h-boron nitride in P63/mmc, hexagonal was studied in DD-PBE0, where its calculated bandgap energy equals 6.4 eV. Experiment gives it a band gap of 6.0 eV (hexagonal (α-BN), approximate).
Ga3B2As4Sb in R3m was studied in HSE06 hybrid DFT, where its calculated bandgap energy equals 0.7 eV.
Within HSE06 hybrid DFT, MgZn4S3Te2 in Imm2, orthorhombic (same cell size and shape as CdZn4S3Te2) is found to have a calculated bandgap energy of 1.9 eV.
K6O2S in P-31m, trigonal was studied in DD-r2SCANH+SOC, where its calculated bandgap energy equals 3.4 eV.
Within HSE06 hybrid DFT, Mg2Cd3S4Se in R3m, rhombohedral ((10-10) biaxial strain, ε = -1.5%) is found to have a calculated bandgap energy of 2.1 eV.
Within TPSS, InGa3Sb3As in Pmm2, orthorhombic is found to have a calculated bandgap energy of 0.0 eV.
Within r2SCAN meta-GGA, lithium fluoride is found to have a calculated bandgap energy of 10.2 eV. When LiF (Fm-3m) is measured, the band gap is 13.6 eV (direct, at zone centre).
MgCd3SeTe3 in Pmm2, orthorhombic (uniaxial strain ∥ [010]: +1%) was studied in optPBE-vdW, where its calculated bandgap energy equals 0.8 eV.